When K$_2$Ta$_3$Cl$_9$ (C2/m, No. 12) is calculated with r2SCAN+rVV10, the dE_g/dP is -40.5 meV/GPa, the computed derivative of the band gap with respect to ln V is 0.79 eV, the computed change in the smallest direct energy gap per unit volumetric strain is 0.49 eV and the bulk modulus −V(∂P/∂V) is 19.5 GPa.
We ran DFT (r2SCAN) on KBrF$_6$ (R$\bar{3}$m, No. 166) and found that its dE_g/dP is -37.2 meV/GPa, its computed derivative of the band gap with respect to ln V is 0.77 eV, its computed change in the smallest direct energy gap per unit volumetric strain is 0.80 eV and its bulk modulus −V(∂P/∂V) is 20.7 GPa.
We ran r2SCAN+rVV10 on C$_{24}$H$_{32}$CuN$_4$O$_6$ (P$\bar{1}$, No. 2) and found that its dE_g/dP is 2.4 meV/GPa, its computed derivative of the band gap with respect to ln V is -0.03 eV, its computed change in the smallest direct energy gap per unit volumetric strain is -0.43 eV and its bulk modulus −V(∂P/∂V) is 13.7 GPa.
When AgBSe$_2$ (P$\bar{1}$, No. 2) is calculated with r2SCAN+rVV10, the dE_g/dP is -258 meV/GPa, the computed derivative of the band gap with respect to ln V is 4.74 eV, the computed change in the smallest direct energy gap per unit volumetric strain is 3.88 eV and the bulk modulus −V(∂P/∂V) is 18.4 GPa.